DFT results

crystal  symmetry  case  theory  remark  result  experiment
Mg3BeZn2S6  Cm  -  HSE06  -  theoretical band gap 4.26 eV  -
He  P63/mmc  -  HSE06+D3  -  theoretical smallest direct gap 20.51 eV  -
TiCr3C2N2  C2/m  -  r2SCAN  -  energy of formation -0.45 eV per atom  -
Sr2FeZnO6  Fm-3m  at 6 GPa  r2SCAN  -  reflectance at 589 nm 43.19 %; refractive index at 589 nm 3.592; extinction coefficient at 589 nm 2.051; refractive index at 193 nm 1.248; extinction coefficient at 193 nm 0.343  -
Mg2PbGeO4  Cm  -  MACE-MPA-0 (machine-learned potential)  doubtful: it relaxed to a cell whose proportions differ from the given one's by over 8%; without LO-TO splitting  top optical phonon 490 cm⁻¹  -
SiSe2  Ibam  +0.75% uniaxial strain along [100]  SCAN0  -  theoretical band gap 3.81 eV  unstrained SiSe2 (phase not stated): band gap 2.4 eV
CdPtSn  F-43m  -  SCAN+rVV10  -  theoretical band gap 0.00 eV  -
La2Co2O5  Pbam  -  PBEsol  doubtful  volume 11.5 Å³ per atom  -
Bi2PS2  C2/m  -  BLYP  doubtful: it includes the strain energy of another functional's geometry  energy of formation -0.13 eV per atom  -
Ga5PAs4  R-3m  -  HSE06  doubtful: it includes the strain energy of another functional's geometry  energy of formation -0.03 eV per atom  -
Ag2SiS3  P21/c  +3% uniaxial strain along [010]  CHGNet 0.3.0 (machine-learned potential)  -  volume 22.4 Å³ per atom  -
MnGaGe  P4/nmm  +2% biaxial strain in the (001) plane  SevenNet-l3i5 (machine-learned potential)  -  energy relative to the unstrained cell 5.065 meV/atom; mean in-plane stress, positive in tension 2.517 GPa  -